- BeCu2S2 (No. 139): PBEsol formation energy 0.21 eV per atom
- La3ScN (No. 221): PBEsol formation energy -0.53 eV per atom